Calculated properties

* a-InGaZnO₄ (cooling rate 270 K/ps), O atom (bonded to 2 In, 1 Ga and 1 Zn at 1.85 to 2.27 Å), defect-free, quenched sample 3: LAK on r2SCAN geometries (remark: such values missed their lab check; a learned potential made the glass) oxygen-17 quadrupolar coupling C_Q -2.00 MHz